W substituting for Rh at the Σ3 (112)[1-10] symmetric tilt grain boundary in CsCl-type RhAl, one solute atom per 0.87 nm² by PBEsol (remark: not checked against measurements) -> Rice-Wang change in the work of separation per solute atom (negative if embrittling) (solute at its most stable site on either fracture surface) 0.76 eV
interstitial C at the coincidence interface of B20 CoSi(001) with N-terminated TiN(111), 1.15 nm² of interface per solute atom, surface cell ratio 6:15, relative rotation 0°, residual TiN strain 1.5% / -2.4% by r2SCAN (remark: this method missed its lab check; an idealized interface, with no sites tried inside the TiN; may not be fully relaxed; the host has moments that may be an artifact; the interface was relaxed in a higher electronic state) -> Rice-Wang change in the work of separation per solute atom (negative if embrittling) (solute on the TiN fracture surface) 0.12 eV, change in the work of separation per area (solute on the TiN fracture surface) 0.02 J/m²
chlorine at the coincidence-lattice interface between Mo(110) and bcc Ta(110), area per solute 0.63 nm², surface cell ratio 9:8, relative rotation 19.5°, residual Ta strain 1.1% / 1.1% by PBEsol (remark: the same calculation in r2SCAN missed its lab check; an idealized interface, with no sites tried inside the Ta; an atom of the conductor has entered the other material) -> Rice-Wang change in the work of separation per solute atom (negative if embrittling) (solute on the Mo fracture surface) -5.23 eV
interstitial H at the Si-terminated NiSi₂(111) ∥ Ta-terminated WC-prototype TaN(0001) coincidence interface, 0.88 nm² of interface per solute atom, surface cell ratio 7:12, relative rotation 10.9°, residual TaN strain -1% / -1% by RPBE (remark: the same calculation in r2SCAN missed its lab check; an idealized interface, with no sites tried inside the TaN; the conductor would break within itself first) -> Rice-Wang change in the work of separation per solute atom (negative if embrittling) (solute on the NiSi2 fracture surface) -0.10 eV
Mo at the Σ7 (0001) twist GB in hcp Ru, areal solute density 1/1.33 nm⁻² by PBEsol (remark: only its sign in r2SCAN was checked against measurements) -> Rice-Wang change in the work of separation per solute atom (negative if embrittling) (solute at its most stable site on either fracture surface) -0.22 eV
interstitial H at the metastable form of the Σ5 (310)[001] symmetric tilt grain boundary in θ-CuAl2, areal solute density 1/0.91 nm⁻² by PBEsol (remark: not checked against measurements; a lower structure may exist) -> Rice-Wang change in the work of separation per solute atom (negative if embrittling) (solute at its most stable site on either fracture surface) -0.53 eV
C at the Σ11 (113)[11̄0] symmetric tilt grain boundary of fcc Ir, areal solute density 1/0.86 nm⁻² by RPBE (remark: only its sign in r2SCAN was checked against measurements) -> Rice-Wang change in the work of separation per solute atom (negative if embrittling) (solute at its most stable site on either fracture surface) -1.56 eV
chlorine at a Σ = 7 (111) twist boundary in an fcc copper bicrystal, areal solute density 1/1.16 nm⁻² by RPBE (remark: only its sign in r2SCAN was checked against measurements) -> Rice-Wang change in the work of separation per solute atom (negative if embrittling) (solute at its most stable site on either fracture surface) -2.93 eV
interstitial F at the Si-terminated CoSi₂(111) ∥ Ta-terminated WC-prototype TaN(0001) coincidence interface, 0.86 nm² of interface per solute atom, surface cell ratio 7:12, relative rotation 10.9°, residual TaN strain -2.2% / -2.2% by r2SCAN (remark: this method missed its lab check; an idealized interface, with no sites tried inside the TaN; the conductor would break within itself first) -> Rice-Wang change in the work of separation per solute atom (negative if embrittling) (solute on the CoSi2 fracture surface) -2.18 eV, change in the work of separation per area (solute on the CoSi2 fracture surface) -0.41 J/m²
N in an interstitial site at the Al₃Sc(111)–Ru(0001) coincidence boundary, area per solute 0.87 nm², surface cell ratio 3:13, relative rotation 16.1°, residual Ru strain 2.7% / 2.7% by r2SCAN (remark: this method missed its lab check; an idealized interface, with no sites tried inside the Ru; the conductor would break within itself first) -> Rice-Wang change in the work of separation per solute atom (negative if embrittling) (solute on the Al3Sc fracture surface) 0.01 eV, change in the work of separation per area (solute on the Al3Sc fracture surface) 0.00 J/m²
silicon at the coincidence interface joining Cu(111) to bcc Ta(110), area per solute 0.78 nm², surface cell ratio 14:10, relative rotation 10.2°, residual Ta strain 3.1% / -2.7% by r2SCAN (remark: this method missed its lab check; an idealized interface, with no sites tried inside the Ta; the conductor would break within itself first) -> Rice-Wang change in the work of separation per solute atom (negative if embrittling) (solute on the Cu fracture surface) -0.02 eV, change in the work of separation per area (solute on the Cu fracture surface) 0.00 J/m²
Cl substituting for Si at the (110) twin boundary in MnP-type NiSi, one solute atom per 0.68 nm² by RPBE (remark: not checked against measurements; the fracture surfaces are metastable) -> Rice-Wang change in the work of separation per solute atom (negative if embrittling) (solute left where the cleavage finds it) -2.89 eV
fluorine at the coincidence-lattice interface of rhodium (111) with the tantalum-terminated (0001) face of WC-type TaN, 1.00 nm² of interface per solute atom, surface cell ratio 16:13, relative rotation 13.9°, residual TaN strain 1.5% / 1.5% by PBEsol (remark: the same calculation in r2SCAN missed its lab check; an idealized interface, with no sites tried inside the TaN; the conductor would break within itself first) -> Rice-Wang change in the work of separation per solute atom (negative if embrittling) (solute on the TaN fracture surface) -3.42 eV
P substituting for Si at the coincidence interface of Si-terminated CoSi2(111) with two sheets of graphene, one solute atom per 1.10 nm², matched at 3:7 surface cells, rotated by 10.9°, graphene strained by 0.1% and 0.1% by rev-vdW-DF2 (remark: the same calculation in r2SCAN missed its lab check; an idealized interface, with no sites tried inside the graphene) -> Rice-Wang change in the work of separation per solute atom (negative if embrittling) (solute on the CoSi2 fracture surface) 0.01 eV
Al at the coincidence interface of Mo(110) with O-terminated α-quartz SiO2(0001), one solute atom per 1.19 nm², matched at 17:6 surface cells, rotated by 4.7°, SiO2 strained by -0.9% and -4.3% by RPBE (remark: the same calculation in r2SCAN missed its lab check; an idealized interface, with no sites tried inside the SiO2; the partner has distorted; the conductor would break within itself first; the fracture surfaces are metastable; the bare oxygen-rich face may have a lower form) -> Rice-Wang change in the work of separation per solute atom (negative if embrittling) (solute on the Mo fracture surface) -0.17 eV
boron interstitial at the coincident-site interface joining RuAl(110) to the Ta-terminated WC-type TaN(0001) face, 1.51 nm² of interface per solute atom, surface cell ratio 6:10, relative rotation 24.7°, residual TaN strain 1.6% / -0.5% by RPBE (remark: the same calculation in r2SCAN missed its lab check; an idealized interface, with no sites tried inside the TaN; the conductor would break within itself first) -> Rice-Wang change in the work of separation per solute atom (negative if embrittling) (solute on the RuAl fracture surface) -0.27 eV
Cu substituting for Ru at the metastable form of the coincidence interface of RuAl(110) with O-terminated α-quartz SiO2(0001), 1.26 nm² of interface per solute atom, surface cell ratio 10:6, relative rotation 0°, residual SiO₂ strain 1.1% / -1% by RPBE (remark: the same calculation in r2SCAN missed its lab check; an idealized interface, with no sites tried inside the SiO2; the partner has distorted; the clean interface may be only metastable; the fracture surfaces are metastable; the host has moments that may be an artifact; the interface was relaxed in a higher electronic state; the conductor would break within itself first; the bare oxygen-rich face may have a lower form) -> Rice-Wang change in the work of separation per solute atom (negative if embrittling) (solute on the RuAl fracture surface) 0.39 eV
Cl substituting for Al at the Σ3 (111)[11̄0] symmetric tilt grain boundary in NiAl with the CsCl structure, areal solute density 1/0.57 nm⁻² by RPBE (remark: not checked against measurements) -> Rice-Wang change in the work of separation per solute atom (negative if embrittling) (solute at its most stable site on either fracture surface) -4.26 eV
P-for-Ru substitution at the CSL interface of RuAl(110) and TiN(111) (Ti-terminated), 1.64 nm² of interface per solute atom, surface cell ratio 13:21, relative rotation 11.3°, residual TiN strain 1.7% / -1.2% by PBEsol (remark: the same calculation in r2SCAN missed its lab check; an idealized interface, with no sites tried inside the TiN; a lower, rearranged form isn't counted; the conductor would break within itself first) -> Rice-Wang change in the work of separation per solute atom (negative if embrittling) (solute on the TiN fracture surface) -1.64 eV
Cu-for-W substitution at the (112)[11̄0] symmetric tilt grain boundary in WSi₂ with the C11b structure, areal solute density 1/0.82 nm⁻² by RPBE (remark: not checked against measurements) -> Rice-Wang change in the work of separation per solute atom (negative if embrittling) (solute at its most stable site on either fracture surface) -1.93 eV
Ag at the Σ5 (210)/[001] symmetric tilt GB in body-centred cubic Mo, areal solute density 1/0.89 nm⁻² by PBEsol (remark: only its sign in r2SCAN was checked against measurements) -> Rice-Wang change in the work of separation per solute atom (negative if embrittling) (solute left where the cleavage finds it) -0.41 eV
zirconium at the coincidence-lattice interface of copper (111) with the nitrogen-terminated (0001) face of WC-type TaN, 0.66 nm² of interface per solute atom, surface cell ratio 4:3, relative rotation 30°, residual TaN strain -0.6% / -0.6% by RPBE (remark: the same calculation in r2SCAN missed its lab check; an idealized interface, with no sites tried inside the TaN; the two sides sheared, so it depends on the coverage; the fracture surfaces are metastable) -> Rice-Wang change in the work of separation per solute atom (negative if embrittling) (solute on the TaN fracture surface) -0.50 eV
oxygen interstitial at the coincident-site interface joining NiAl(110) to the Ta-terminated WC-type TaN(0001) face, 1.51 nm² of interface per solute atom, surface cell ratio 13:20, relative rotation 16.1°, residual TaN strain 1.5% / -0.6% by RPBE (remark: the same calculation in r2SCAN missed its lab check; an idealized interface, with no sites tried inside the TaN; the conductor would break within itself first) -> Rice-Wang change in the work of separation per solute atom (negative if embrittling) (solute on the NiAl fracture surface) -0.26 eV
Al at the coincidence interface of Ir(111) with Si-terminated 3C-SiC(111), one solute atom per 0.77 nm², matched at 4:3 surface cells, rotated by 30°, SiC strained by 1.9% and 1.9% by r2SCAN (remark: this method missed its lab check; an idealized interface, with no sites tried inside the SiC; the conductor would break within itself first) -> Rice-Wang change in the work of separation per solute atom (negative if embrittling) (solute on the Ir fracture surface) -0.11 eV, change in the work of separation per area (solute on the Ir fracture surface) -0.02 J/m²
B substituting for Si at the Σ9 (221)[1-10] symmetric tilt grain boundary in fluorite CoSi2, one solute atom per 1.27 nm² by PBEsol (remark: not checked against measurements) -> Rice-Wang change in the work of separation per solute atom (negative if embrittling) (solute at its most stable site on either fracture surface) 0.22 eV
Ni-for-Mo substitution at the (112)[11̄0] symmetric tilt grain boundary in MoSi₂ with the C11b structure, areal solute density 1/0.82 nm⁻² by PBEsol (remark: not checked against measurements) -> Rice-Wang change in the work of separation per solute atom (negative if embrittling) (solute at its most stable site on either fracture surface) -1.74 eV
S_Sc at the Σ11 (113)[11̄0] symmetric tilt boundary in L1_2-ordered Al₃Sc, areal solute density 1/1.11 nm⁻² by RPBE (remark: not checked against measurements) -> Rice-Wang change in the work of separation per solute atom (negative if embrittling) (solute at its most stable site on either fracture surface) -1.80 eV
boron segregated at the Mo(001)∥TiN(001) coincidence interface, 0.79 nm² of interface per solute atom, surface cell ratio 8:9, relative rotation 45°, residual TiN strain -0.7% / -0.7% by r2SCAN (remark: this method missed its lab check; an idealized interface, with no sites tried inside the TiN) -> Rice-Wang change in the work of separation per solute atom (negative if embrittling) (solute on the TiN fracture surface) 2.81 eV, change in the work of separation per area (solute on the TiN fracture surface) 0.57 J/m²
Ti substituting for Ru at the Σ5 (310)[001] symmetric tilt grain boundary in CsCl-type RuAl, one solute atom per 0.84 nm² by RPBE (remark: not checked against measurements) -> Rice-Wang change in the work of separation per solute atom (negative if embrittling) (solute at its most stable site on either fracture surface) -0.51 eV
chlorine segregated at the Mo(110)∥Si-terminated 3C-SiC(111) coincidence interface, 0.84 nm² of interface per solute atom, surface cell ratio 6:5, relative rotation 19.5°, residual SiC strain 2.3% / 0.2% by RPBE (remark: the same calculation in r2SCAN missed its lab check; an idealized interface, with no sites tried inside the SiC) -> Rice-Wang change in the work of separation per solute atom (negative if embrittling) (solute on the Mo fracture surface) -3.89 eV
substitutional S on Mo sites at the MoSi₂(110)/TiN(111) interface (tetragonal MoSi₂, Ti-terminated TiN), 0.71 nm² of interface per solute atom, surface cell ratio 4:9, relative rotation 0.1°, residual TiN strain 0.9% / 0.6% by RPBE (remark: the same calculation in r2SCAN missed its lab check; an idealized interface, with no sites tried inside the TiN; the conductor would break within itself first) -> Rice-Wang change in the work of separation per solute atom (negative if embrittling) (solute on the MoSi2 fracture surface) -2.25 eV
S at the Σ5 (001) twist grain boundary in fcc Rh, one solute atom per 0.72 nm² by RPBE (remark: only its sign in r2SCAN was checked against measurements) -> Rice-Wang change in the work of separation per solute atom (negative if embrittling) (solute left where the cleavage finds it) -1.98 eV